With r2SCAN, we obtain for BiPd$_{5}$Sc$_{6}$ (#71) a reflectance (450 nm) of 30 %, a reflectance (550 nm) of 33 %, a reflectance (633 nm) of 43 % and a reflectance (650 nm) of 46 %.